DFT results

half-Heusler HfNiPb by DFT (PBEsol) (remark: doubtful: the gap is so narrow that the bands may be inverted) -> electron effective mass m* 0.49 m0